Simulation summary

[r2SCAN+rVV10] amorphous Hf2Si2O5N2, reaction Si-O + HBr → Si-Br + H-O of one molecule with one Si-O bond, at one 1.59 Å bond picked as typical, with the attacked Si bonded to 4 O, and the leaving O to 1 Si and 1 Hf at an angle of 129° to the bond (remark: this method missed its lab check on reaction energies; a learned potential made the glass; other bonds change too; the search is unsure in glasses with a metal; the molecule splits at another bond first; the attacked bond doesn't fully break): free energy of reaction (each gas at 1 bar, 25 °C) = 1.33 eV, free energy of reaction (each gas at 1 bar, 400 °C) = 1.97 eV, free energy of reaction (each gas at 1 bar, 900 °C) = 2.79 eV